{"formula": "Ru (substrate)/Co₃/Cu₂ (cap)", "xc": "DFT (PBEsol)", "E_strain (magnet + cap) [J/m^2]": 2.04}
{"formula": "Co₃/Rh₁/Ag₂ trilayer on Ru (Ag₂ on top)", "xc": "DFT (PBEsol)", "E_strain (magnet + cap) [J/m^2]": 2.22}